Simulation summary

PBE0-D3(BJ)/SMD//B3LYP-D4 gives HF attack on a Si(OSiH3)F2-OSiH3 cluster representing SiO2 with Si–O bond rupture in aqueous medium (no further explicit waters, etchant at 1 mol/L, associative path) (remark: this method missed its lab check; the change with temperature is unreliable) a base-10 logarithm of the per-bond Eyring rate in s⁻¹ at 80 °C and an etchant concentration of 1 mol L⁻¹ of -4.4.
r2SCAN+rVV10 gives a single Mo adatom on Mo(110) with a 3:1 Mo:Ta mixed surface layer (remark: the added element's arrangement is assumed) a shortest distance to an Mo atom at the most stable adsorption site of 2.42 Å, a height h at the preferred adsorption site, above the top atom of the clean surface of 1.75 Å, a Bader charge at the preferred adsorption site of -0.16 e and a size of the adatom's Hirshfeld spin moment at its lowest-energy binding site of 0.00 μB.
ωB97M-V//ωB97X-D3(BJ) gives gaseous HfCl2(NH2) (name: amidodichlorohafnium) a ΔE_relax (cation, neutral geometry → cation geometry) of -0.22 eV and an energy of the relaxed anion relative to the anion at the neutral geometry of -0.09 eV.
HISS + transition-state theory with a kT/h prefactor predicts that a •N=Si2 center near the interface of Si3N4 on Si(001) (0.5 Å into the amorphous Si3N4 from interface 2, total charge 0, reaction: N• + H2 → N-H + H) (remark: one path at one site in one model; the released atom ends up bonded, not free; a carrier stays in the bands, so the reacting atoms have another charge; not checked against measurements) has an order of magnitude, log10(k/s⁻¹), of the forward rate with zero-point vibrational energy correction at 125 °C of 10.2, an order of magnitude, log10(k/s⁻¹), of the forward rate with zero-point vibrational energy correction at 400 °C of 11.6, a log10(k_reverse [s⁻¹]) at 125 °C, incl. ZPE of -8.6 and a log10(k_reverse [s⁻¹]) at 400 °C, incl. ZPE of 0.4.